Simulation summary

Compound  Space group  Functional  Result
ZrNi₄Zn intermetallic  F4̄3m, cubic  DFT-r2SCAN  mean Bader charge on zirconium atoms 1.64 e; mean Bader charge on nickel atoms -0.45 e; mean Bader charge on zinc atoms 0.14 e
CaFe₂Ga₂C (calcium iron gallium carbide)  P4/mmm, tetragonal  DFT-r2SCAN  Ca 3d projected DOS at the Fermi level (states/eV per Ca atom) 0.25; Fe 3d projected DOS at the Fermi level (states/eV per Fe atom) 0.40; Ga 4s projected DOS at the Fermi level (states/eV per Ga atom) 0.036; Ga 4p projected DOS at the Fermi level (states/eV per Ga atom) 0.19; C 2p projected DOS at the Fermi level (states/eV per C atom) 0.13
LaPtSnH2  P63/mmc  DFT-r2SCAN  wavelength at the reflectance minimum 710 nm; reflectivity at the dip wavelength 34 %
AgGe₃Te₄  Imm2, orthorhombic  r2SCAN+rVV10  formation enthalpy -0.04 eV/atom